DFT results

| Compound | Case | Functional | Remark | Result |
|---|---|---|---|---|
| SiHCl$_{3}$* → SiCl$_{3}$* + H* on Si-terminated C54-TiSi$_{2}$(111) with 5.9 I/nm² preadsorbed | lateral cell area: 1.36 nm² | harmonic transition-state theory on rev-vdW-DF2 | this method missed its lab check on clean surfaces' barriers; the layer has a lower arrangement that the search missed; the barrier may be too high, as the path starts above the reactants' lowest state; the surface itself rearranges; the layer rearranges into a higher form than its reference, and a lower one may exist; may be too fast, as any rise to the separated fragments isn't counted | log10 of the forward rate constant in s⁻¹ at 200 °C -3.2; log10 of the forward rate constant in s⁻¹ at 300 °C -0.7; log10 of the forward rate constant in s⁻¹ at 400 °C 1.0; log10 of the reactive uptake coefficient at 300 °C, excluding site blocking by the layer -13.7 |
| reaction SiH4* + Cl* → SiH3* + HCl* on Si-terminated PtSi(011) (axes b < a < c) precovered with 6.3 Cl per nm² | lateral cell area: 1.58 nm² | harmonic transition-state theory on r2SCAN+rVV10//rev-vdW-DF2 | the same calculation in rev-vdW-DF2 missed its lab check on clean surfaces' barriers; the layer rearranges into a higher form than its reference, and a lower one may exist; only an estimate, as no saddle converged | log10 of the forward rate constant in s⁻¹ at 200 °C, per site at unit coverages 3.5; log10 of the forward rate constant in s⁻¹ at 300 °C, per site at unit coverages 4.7; log10 of the forward rate constant in s⁻¹ at 400 °C, per site at unit coverages 5.6 |
| the reaction Al(iPr-amd)I* → Al(iPr-amd)* + I* on Al-terminated Ni2Al3(10-11) | iPr-amd: N,N'-diisopropylacetamidinate | harmonic transition-state theory on rev-vdW-DF2 | this method missed its lab check on barriers | log10 of the forward rate constant in s⁻¹ at 200 °C 10.0; log10 of the forward rate constant in s⁻¹ at 300 °C 11.0; log10 of the forward rate constant in s⁻¹ at 400 °C 11.8; 300 °C reverse rate constant per site at unit coverages, log10(k/s⁻¹) 10.1 |
| AlHCl* → AlCl* + H* on Al/Cu-terminated θ-CuAl$_{2}$(101) | - | harmonic transition-state theory on RPBE//rev-vdW-DF2 | - | log10 of the forward rate constant in s⁻¹ at 200 °C 10.7; log10 of the forward rate constant in s⁻¹ at 300 °C 11.2; log10 of the forward rate constant in s⁻¹ at 400 °C 11.5; 300 °C reverse rate constant per site at unit coverages, log10(k/s⁻¹) 8.8 |
| reaction Ni(acac)2* → Ni(CH3C(O)CC(CH3)O)(acac)* + H* on Al/Ni-terminated NiAl(110) precovered with 3.0 C2H5 per nm² | 1.64 nm² cell, acac: acetylacetonate | harmonic transition-state theory on r2SCAN+rVV10//rev-vdW-DF2 | the same calculation in rev-vdW-DF2 missed its lab check on clean surfaces' barriers; may be too fast, as any rise to the separated fragments isn't counted | log10 of the forward rate constant in s⁻¹ at 200 °C -12.1; log10 of the forward rate constant in s⁻¹ at 300 °C -8.0; log10 of the forward rate constant in s⁻¹ at 400 °C -5.2 |
| H transfer from adsorbed SiH$_{2}$CH$_{3}$ to the Ni/Si-terminated NiSi(010) surface (unit cell with b < a < c) to give SiHCH$_{3}$* and H* | - | harmonic transition-state theory on RPBE//rev-vdW-DF2 | a bond is so stretched that an adsorbate may be little more than its pieces; the path may not begin at the reactant's pose; no saddle, as the path falls straight to the products | log10 of the forward rate constant in s⁻¹ at 200 °C 12.3; log10 of the forward rate constant in s⁻¹ at 300 °C 12.4; log10 of the forward rate constant in s⁻¹ at 400 °C 12.5 |
| surface reaction HCOOH_ads → COOH_ads + H_ads on Mo(110) with 1.8 × 10¹⁴ cm⁻² of preadsorbed CH$_{2}$CHCHCH$_{2}$ | lateral cell area: 1.12 nm² | harmonic transition-state theory on optB88-vdW//rev-vdW-DF2 | the same calculation in rev-vdW-DF2 missed its lab check on clean surfaces' barriers; the layer has a lower arrangement that the search missed; the barrier may be too high, as the path starts above the reactants' lowest state | log10 of the forward rate constant in s⁻¹ at 200 °C 10.2; log10 of the forward rate constant in s⁻¹ at 300 °C 10.8; log10 of the forward rate constant in s⁻¹ at 400 °C 11.2; 300 °C reverse rate constant per site at unit coverages, log10(k/s⁻¹) 4.3 |
| dissociation of adsorbed TaI$_{2}$ into adsorbed TaI and I on the C-covered, Al-terminated Al$_{3}$Ta(110) surface (9.3 C nm⁻²) | lateral cell area: 1.4 nm² | harmonic transition-state theory on RPBE//rev-vdW-DF2 | the surface itself rearranges; the layer rearranges into a lower form than its reference; a pose with a barely broken bond is lower; an adsorbed state may be short-lived; the layer has a lower arrangement that the search missed; counts from the reactant's rearranged layer; the top may be too high, as its layer is in a higher form than the reactant's; the search may have missed a lower arrangement of the layer; may include a further rebuilding of the surface | log10 of the forward rate constant in s⁻¹ at 200 °C 9.1; log10 of the forward rate constant in s⁻¹ at 300 °C 9.7; log10 of the forward rate constant in s⁻¹ at 400 °C 10.0 |
| surface reaction SiH$_{2}$I$_{2}$* → SiH$_{2}$I* + I* on CsCl-type RuSi (110), Ru/Si-terminated, carrying 5.1 I per nm² beforehand | lateral cell area: 0.97 nm² | harmonic transition-state theory on rev-vdW-DF2 | this method missed its lab check on clean surfaces' barriers; the barrier may be too low, as DFT didn't follow the whole path | log10 of the forward rate constant in s⁻¹ at 200 °C 5.6; log10 of the forward rate constant in s⁻¹ at 300 °C 6.7; log10 of the forward rate constant in s⁻¹ at 400 °C 7.6; 300 °C reverse rate constant per site at unit coverages, log10(k/s⁻¹) 3.2; log10 of the reactive uptake coefficient at 300 °C, excluding site blocking by the layer -6.3 |
| reaction Rh(acac)(cod)* + H* → Rh(cod)* + Hacac* on Rh(100) | Hacac: acetylacetone (enol), acac: acetylacetonate, cod: 1,5-cyclooctadiene | harmonic transition-state theory on rev-vdW-DF2 | this method missed its lab check on barriers; the saddle is only one stage's, and another may be higher; DFT didn't follow the whole path | log10 of the forward rate constant in s⁻¹ at 200 °C, per site at unit coverages 4.2; log10 of the forward rate constant in s⁻¹ at 300 °C, per site at unit coverages 5.8; log10 of the forward rate constant in s⁻¹ at 400 °C, per site at unit coverages 6.9; 300 °C reverse rate constant per site at unit coverages, log10(k/s⁻¹) 4.0 |
| reaction Ir(C2H4)(Cp)* → Ir(Cp)* + C2H4* on Ir(211) | - | harmonic transition-state theory on optB88-vdW//rev-vdW-DF2 | the same calculation in rev-vdW-DF2 missed its lab check on barriers; an adsorbate's ring lies on the surface, and has nearly left its metal | log10 of the forward rate constant in s⁻¹ at 200 °C 10.9; log10 of the forward rate constant in s⁻¹ at 300 °C 11.4; log10 of the forward rate constant in s⁻¹ at 400 °C 11.7 |
| SiICH$_{3}$* → CH$_{3}$* + SiI* on the Si-terminated HfSi(210) surface (b < c < a) | - | harmonic transition-state theory on r2SCAN+rVV10//rev-vdW-DF2 | the same calculation in rev-vdW-DF2 missed its lab check on barriers | log10 of the forward rate constant in s⁻¹ at 200 °C -2.4; log10 of the forward rate constant in s⁻¹ at 300 °C 0.3; log10 of the forward rate constant in s⁻¹ at 400 °C 2.2; 300 °C reverse rate constant per site at unit coverages, log10(k/s⁻¹) 7.7 |
| the reaction Ru(acac)2* + H* → Ru(acac)* + Hacac* on Al/Ru-terminated RuAl(110) | Hacac: acetylacetone (enol), acac: acetylacetonate | harmonic transition-state theory on optB88-vdW//rev-vdW-DF2 | the same calculation in rev-vdW-DF2 missed its lab check on barriers; the saddle is only one stage's, and another may be higher; DFT didn't follow the whole path | log10 of the forward rate constant in s⁻¹ at 200 °C, per site at unit coverages -11.2; log10 of the forward rate constant in s⁻¹ at 300 °C, per site at unit coverages -6.9; log10 of the forward rate constant in s⁻¹ at 400 °C, per site at unit coverages -3.9; 300 °C reverse rate constant per site at unit coverages, log10(k/s⁻¹) -1.8 |
| the reaction SiCl2* → SiCl* + Cl* on Sc/Si-terminated ScSi(010) (axes c < a < b) | - | harmonic transition-state theory on optB88-vdW//rev-vdW-DF2 | the same calculation in rev-vdW-DF2 missed its lab check on barriers; the saddle is mainly another motion than the bond's breaking | log10 of the forward rate constant in s⁻¹ at 200 °C 12.4; log10 of the forward rate constant in s⁻¹ at 300 °C 12.4; log10 of the forward rate constant in s⁻¹ at 400 °C 12.4 |
| the reaction Hf(NH)I3* → HfNI3* + H* on Hf/N-terminated HfN(100) | - | harmonic transition-state theory on RPBE//rev-vdW-DF2 | - | log10 of the forward rate constant in s⁻¹ at 200 °C -5.4; log10 of the forward rate constant in s⁻¹ at 300 °C -2.2; log10 of the forward rate constant in s⁻¹ at 400 °C 0.0; 300 °C reverse rate constant per site at unit coverages, log10(k/s⁻¹) -1.1 |
| AlBr$_{2}$Cl* → AlBr$_{2}$* + Cl* on D0₂₃-ZrAl$_{3}$(110), Al-terminated | - | harmonic transition-state theory on r2SCAN+rVV10//rev-vdW-DF2 | the same calculation in rev-vdW-DF2 missed its lab check on barriers | log10 of the forward rate constant in s⁻¹ at 200 °C 11.6; log10 of the forward rate constant in s⁻¹ at 300 °C 11.8; log10 of the forward rate constant in s⁻¹ at 400 °C 12.0; 300 °C reverse rate constant per site at unit coverages, log10(k/s⁻¹) 11.0; log10 of the fraction of gas-phase collisions with the surface that lead to reaction at 300 °C 0.0 |
| SiBr$_{2}$N(CH$_{3}$)$_{2}$(ads) → N(CH$_{3}$)$_{2}$(ads) + SiBr$_{2}$(ads) on Mo$_{5}$Si$_{3}$(110) with Si termination | - | harmonic transition-state theory on optB88-vdW//rev-vdW-DF2 | the same calculation in rev-vdW-DF2 missed its lab check on barriers | log10 of the forward rate constant in s⁻¹ at 200 °C 8.1; log10 of the forward rate constant in s⁻¹ at 300 °C 9.1; log10 of the forward rate constant in s⁻¹ at 400 °C 9.8; 300 °C reverse rate constant per site at unit coverages, log10(k/s⁻¹) 3.0 |
| step MoF$_{6}$* + Si* -> MoF$_{5}$* + SiF* over Mo/Si-terminated tetragonal-phase MoSi$_{2}$(110) | - | harmonic transition-state theory on rev-vdW-DF2 | this method missed its lab check on barriers; a lower path, on which other bonds change too, may exist; the barrier may be too low, as DFT didn't follow the whole path | log10 of the forward rate constant in s⁻¹ at 200 °C, per site at unit coverages 5.3; log10 of the forward rate constant in s⁻¹ at 300 °C, per site at unit coverages 6.7; log10 of the forward rate constant in s⁻¹ at 400 °C, per site at unit coverages 7.7; 300 °C reverse rate constant per site at unit coverages, log10(k/s⁻¹) -9.5 |
| the reaction ScCp3* → ScCp2* + (Cp)* on Al/Sc-terminated Al3Sc(111) precovered with 3.4 C2H5 per nm² | 2.03 nm² cell | harmonic transition-state theory on optB88-vdW//rev-vdW-DF2 | the same calculation in rev-vdW-DF2 missed its lab check on clean surfaces' barriers; the layer rearranges into a higher form than its reference, and a lower one may exist; only an estimate, as no saddle converged; may be too fast, as any rise to the separated fragments isn't counted | log10 of the forward rate constant in s⁻¹ at 200 °C 11.3; log10 of the forward rate constant in s⁻¹ at 300 °C 11.4; log10 of the forward rate constant in s⁻¹ at 400 °C 11.4 |
| decomposition of Si$_{2}$H$_{6}$* to SiH$_{3}$SiH$_{2}$* + H* over silicon-terminated tetragonal WSi$_{2}$(112) with preadsorbed oxygen (12.9 atoms/nm²) | lateral cell area: 1.24 nm² | harmonic transition-state theory on RPBE//rev-vdW-DF2 | the surface itself rearranges; may include a further rebuilding of the surface; the reactant is unbound in this method, so this means little | log10 of the forward rate constant in s⁻¹ at 200 °C -0.6; log10 of the forward rate constant in s⁻¹ at 300 °C 1.8; log10 of the forward rate constant in s⁻¹ at 400 °C 3.5 |
| the reaction TaF5* → TaF4* + F* on Si-terminated TaSi2(10-12) precovered with 11.8 Si per nm² | 1.53 nm² cell | harmonic transition-state theory on optB88-vdW//rev-vdW-DF2 | the same calculation in rev-vdW-DF2 missed its lab check on clean surfaces' barriers; may be too fast, as any rise to the separated fragments isn't counted | log10 of the forward rate constant in s⁻¹ at 200 °C 9.7; log10 of the forward rate constant in s⁻¹ at 300 °C 10.1; log10 of the forward rate constant in s⁻¹ at 400 °C 10.3; log10 of the fraction of gas-phase collisions with the surface that lead to reaction at 300 °C 0.0 |
| reaction Ru(C6H6)(chd)* + O* → Ru(C6H6)* + cyclo[CH(O)CH2CH2CHCHCH]* on Ru(10-15) precovered with 5.9 O per nm² | 1.69 nm² cell, chd: 1,3-cyclohexadiene | harmonic transition-state theory on optB88-vdW//rev-vdW-DF2 | the same calculation in rev-vdW-DF2 missed its lab check on clean surfaces' barriers; the layer rearranges into a higher form than its reference, and a lower one may exist; an adsorbate's ring lies on the surface, and has nearly left its metal; the barrier may be far too high, as the path may not begin at the reactant's lowest pose; the search may have missed a lower arrangement of the layer; the barrier may be too low, as DFT didn't follow the whole path; a lower path may have been missed; DFT didn't follow the whole path; may be too fast, as any rise to the separated fragments isn't counted | log10 of the forward rate constant in s⁻¹ at 200 °C, per site at unit coverages -6.9; log10 of the forward rate constant in s⁻¹ at 300 °C, per site at unit coverages -3.5; log10 of the forward rate constant in s⁻¹ at 400 °C, per site at unit coverages -1.1 |
| the reaction CHC(C)NH2* → CHC(C)NH* + H* on Co/Si-terminated CoSi2(110) | - | harmonic transition-state theory on rev-vdW-DF2 | this method missed its lab check on barriers | log10 of the forward rate constant in s⁻¹ at 200 °C 5.4; log10 of the forward rate constant in s⁻¹ at 300 °C 6.6; log10 of the forward rate constant in s⁻¹ at 400 °C 7.4; 300 °C reverse rate constant per site at unit coverages, log10(k/s⁻¹) 2.9 |
| the reaction Al(N(CH3)2)Cl* → Al(N(CH3)2)* + Cl* on Al/Cu-terminated η2-CuAl(001) (axes b < c < a) | - | harmonic transition-state theory on r2SCAN+rVV10//rev-vdW-DF2 | the same calculation in rev-vdW-DF2 missed its lab check on barriers | log10 of the forward rate constant in s⁻¹ at 200 °C 3.9; log10 of the forward rate constant in s⁻¹ at 300 °C 5.4; log10 of the forward rate constant in s⁻¹ at 400 °C 6.4; 300 °C reverse rate constant per site at unit coverages, log10(k/s⁻¹) 7.5 |